Calculated properties

r²SCAN gives TaNb3O10 [Pm] a ΔHf of -2.9 eV atom⁻¹.
r²SCAN gives Pb4CdSeS2Te2 [C2/m] a ΔHf of -0.6 eV atom⁻¹.